DFT results

Q: What does r2SCAN ΔSCF give for the point defect Cd_Si in β-silicon nitride (charge -2, atom: N with 2 Si at 1.63 to 1.64 Å and 1 Cd at 2.07 Å, 2.1 Å from the defect) (remark: such values missed their lab check)?
A: The core-level N 1s binding-energy shift (relative to the same site in the perfect crystal) is -2.63 eV, the core-level N 1s binding-energy shift (relative to the mean over N's sites in the perfect crystal) is -2.53 eV, the initial-state part of the N 1s shift (relative to the same site in the perfect crystal) is -2.46 eV and the final-state (screening) part of the N 1s shift (relative to the same site in the perfect crystal) is -0.17 eV.

Task: estimate the LDA on r2SCAN+rVV10 geometries result for a vacuum-separated HfO2 (001) slab containing 6 cation planes and constructed from the non-centrosymmetric orthorhombic structure (space group Pca2_1) (polar axis ∥ c, 1×2 cell (52 Å²), OH⁻ adsorption on the (+) face and H⁺ adsorption on the (−) face, 2 each per cell) (remark: not checked against measurements).
Answer: surface energy (mean of both faces, relative to the crystal and free H2O at 0 K) 1.31 J/m², energy relative to the bulk monoclinic (P21/c) phase and free H2O at 0 K 406.8 meV per cation and energy of the crystal that it was cut from relative to the bulk monoclinic (P21/c) phase 48.6 meV per cation

Task: estimate the r2SCAN+rVV10 result for the reaction O-H* + Hf(MeCp)2Me(OMe) → O-Hf(MeCp)2(OMe)* + CH4 (Hf(MeCp)2Me(OMe) = methoxo(methyl)bis(methylcyclopentadienyl)hafnium) on hydroxylated m-ZrO2(-111) surface (4.5 bridging OH/nm²) (A = 1.33 nm² per cell) (remark: this method missed its lab check on barriers; includes a rearrangement of the surface; other bonds change too).
Answer: activation barrier (from the adsorbed state) 0.69 eV

Task: estimate the transition-state theory on HSE06-D3(BJ)//r2SCAN+rVV10 result for isopropoxodimethylaluminium adsorbed on a full inhibitor layer of bis(dimethylamino)dimethylsilane (bound by SiMe2(NMe2)2 + H* → SiC4H12N* + C2H7N; 2.1 per nm²) on a-SiO2 slab with 4.1 surface OH per nm² (A = 1.45 nm² per cell) (remark: not checked against measurements; one patch of a glass that a learned potential made; the slab has a lower form; with estimated vibrations).
Answer: Arrhenius activation energy of molecular desorption (250 °C) 1.27 eV, log10 of the rate constant of molecular desorption in s⁻¹ (150 °C) 5.4, log10 of the rate constant of molecular desorption in s⁻¹ (250 °C) 8.3 and log10 of the rate constant of molecular desorption in s⁻¹ (350 °C) 10.3

Task: estimate the ωB97M-V//ωB97X-D3(BJ) result for the gas-phase dissociative ionization e⁻ + InBr3(SMe2) → InBr3 + Me2S⁺ + 2 e⁻ (remark: not checked against measurements).
Answer: thermochemical threshold energy at 0 K 9.66 eV

Q: What does ωB97X-D3(BJ) give for gaseous GaH3(py)⁻ (doublet, anion of: trihydrido(pyridine)gallium)?
A: The Hirshfeld charge on the Ga atom is 0.19 e, the Hirshfeld charge on each lone H on the central Ga is -0.21 e, the Hirshfeld charge on the pyridine ligand is -0.56 e, the Hirshfeld spin population on the Ga atom is 0.02, the Hirshfeld spin population on each lone H on the central Ga is 0 and the Hirshfeld spin population on the pyridine ligand is 0.98.

Q: What does r2SCAN+rVV10 give for the removal of one surface atom as GeH(g) on Si0.5Ge0.5(100)-(2×1):H surface (one H on each dimer atom) with 13.1 O per nm² then adsorbed (surface area of 1.23 nm² per cell) (remark: not checked against measurements; a rebuilt layer, which a real surface needn't reach; an upper bound; one random arrangement of the alloy)?
A: The removal energy (at the easiest site found, with any ligands taken from the surface) is 3.50 eV.

Task: estimate the r2SCAN+rVV10 result for initially bare wurtzite ZnO(10-10), after adsorbing 4.5 H per nm² (1.34 nm² cell).
Answer: mean Bader charge before the modification (surface Zn bonded to 1 H of the added atoms) 1.24 e, mean Bader charge after the modification (surface Zn bonded to 1 H of the added atoms) 1.05 e, mean length of the intact back bonds to O before the modification (surface Zn bonded to 1 H of the added atoms) 1.888 Å and mean length of the intact back bonds to O after the modification (surface Zn bonded to 1 H of the added atoms) 2.036 Å

Q: What does r2SCAN give for interstitial H paired with Ti substituting for Cu in copper (space group Fm-3m, No. 225) (108-site supercell, pair separation 1.96 Å, 4 common host neighbors, H coordinated by 5 Cu)?
A: The shortest H-Cu distance is 1.76 Å.

Q: What does r2SCAN+rVV10//rev-vdW-DF2 give for SiCl3 adsorbed on Si-terminated tetragonal MoSi2(112) precovered with 12.1 O per nm² (1.24 nm² cell) (remark: the same calculation in rev-vdW-DF2 missed its lab check on clean surfaces; the surface itself rearranges; the layer rearranges into a lower form than its reference; an adsorbed state may be short-lived; may include a further rebuilding of the surface)?
A: The change in adsorption energy from the clean surface (positive if weaker) is 0.68 eV.

Q: What does r2SCAN+rVV10 give for a Ga atom (in C4H10Ga; bonded to 2 C, and to 4 Mo of the surface) of reacted GaEt3 (split into C4H10Ga (on Mo) and C2H5 (on Mo)) on uncovered (110) face of molybdenum (adsorption density 0.89 nm⁻²) (remark: other products may be lower)?
A: The shortest bond length Ga-C is 1.99 Å, the longest bond length Ga-C is 2.22 Å, the shortest bond length Ga-Mo (to the surface) is 2.65 Å, the longest bond length Ga-Mo (to the surface) is 3.06 Å and the height above the adsorbate-free surface's top heavy atom is 2.1 Å.

Task: estimate the B2GP-PLYP-D3(BJ)//ωB97X-D3(BJ) result for gaseous AsClBr⁻ (singlet, anion of: bromochloroarsenic) (remark: a ground state's spin is unsure).
Answer: electronic energy of the triplet relative to the singlet 0.02 eV